Computed values

[r2SCAN+rVV10] ordered InTe0.125S0.25Se0.625 (P3m1), substitutional phosphorus impurity at the sulfur site (site 1 of 2), 1/6 substitution (remark: doubtful): net spin magnetic moment per cell = 0.125 μ_B, maximum site-projected spin moment = 0.048 μ_B
[DFT (LDA)] Sr2PbSnO6 (P21/c), neutral Sn vacancy, 40-atom cell: net spin magnetic moment per cell = 3.999 μ_B, maximum site-projected spin moment = 0.529 μ_B
[DFT (LDA)] PdNiF6 (R-3), substitutional platinum impurity at the nickel site, 1/4 substitution: net spin magnetic moment per cell = 4 μ_B, maximum site-projected spin moment = 1.551 μ_B
[LDA+U] HP3-silicon disulfide, substitutional niobium impurity at the silicon site, 1/8 substitution: net spin magnetic moment per cell = 1 μ_B, maximum site-projected spin moment = 0.491 μ_B